Crystal & Symmetry & System & Theory & Result \\
\hline
AlNbO4 & F-43m & lattice fixed to that of GaNbO4 & HSE06 & computed lowest direct bandgap 6.557 eV \\
Zr4AuSnC2 & P-6m2 & - & r²SCAN & ρph(300 K) in the ab plane 44.49 μΩ·cm; phonon-limited electrical resistivity ρc at 300 K 131.2 μΩ·cm; total EPC strength λ 0.813; mean free path of electrons at 300 K 3.264 nm \\
LiCdSb & P63mc & - & PBEsol & minimum optical phonon frequency ω_min at the Γ point (imaginary modes negative) 42.82 1/cm \\
Ti3Sn & Pm-3m & - & PBEsol & V/N 17.4 Å^3/atom \\